DFT results

According to HSE06 at r2SCAN's lattice, Ge on C's site next to N on C's site in C in Fd-3m (charge 0, Cs symmetry) has a mean N–C distance (defect N to 2 C neighbours) of 1.424 Å.